Computed values

Q: What does DFT (PBEsol) give for Y2Cd3In3 (space group Pmmm)?
A: The formation energy from the elements is -0.43 eV atom⁻¹.

Task: estimate the hybrid DFT (HSE06) result for Ca4GdO(BO3)3 (space group Cm).
Answer: formation energy from the elements -3.08 eV atom⁻¹

Q: What does r2SCAN+rVV10 give for ilmenite-type TiSnO3 (space group R-3)?
A: The formation energy from the elements is -2.59 eV atom⁻¹.

Task: estimate the DFT (r2SCAN) result for NaCl-type ScBi.
Answer: formation energy from the elements -0.84 eV atom⁻¹

Task: estimate the r2SCAN+rVV10 result for Sc2RuAu (space group Fm-3m).
Answer: formation energy from the elements -0.70 eV atom⁻¹

Task: estimate the r2SCANh result for MgHg8Zn7O16 (space group C2/m).
Answer: formation energy from the elements -1.04 eV atom⁻¹

Q: What does DFT (r2SCAN) give for MnIr7 (space group Fm-3m)?
A: The formation energy from the elements is -0.14 eV atom⁻¹.

Q: What does DFT (r2SCAN) give for SrCeIr4Ge4 (space group P4/mmm)?
A: The formation energy from the elements is -0.77 eV atom⁻¹.

Q: What does r2SCAN+D4 give for La3AlC3 (space group Pnma)?
A: The formation energy from the elements is -0.20 eV atom⁻¹.

Task: estimate the revTPSS result for WRh5 (space group Cmmm).
Answer: formation energy from the elements -0.20 eV atom⁻¹

Task: estimate the r2SCAN+rVV10 result for Rb4HgSe3 (space group Cc).
Answer: formation energy from the elements -1.08 eV atom⁻¹

Q: What does DFT (r2SCAN) give for Sr3Ta6Si4O26 (space group P-62m)?
A: The formation energy from the elements is -3.21 eV atom⁻¹.

Task: estimate the DFT (r2SCAN) result for ZrNbB3 (space group Cmcm).
Answer: formation energy from the elements -0.95 eV atom⁻¹

Q: What does DFT (r2SCAN) give for Hf15Sn (space group P-6m2) (NM calculation)?
A: The formation energy from the elements is -0.05 eV atom⁻¹.

Task: estimate the HSEsol result for AuZn15Sn16Sb32 (space group P-4) (NM calculation).
Answer: formation energy from the elements -0.09 eV atom⁻¹

Q: What does DFT (r2SCAN) give for Ni2PtB (space group Cmcm)?
A: The formation energy from the elements is -0.24 eV atom⁻¹.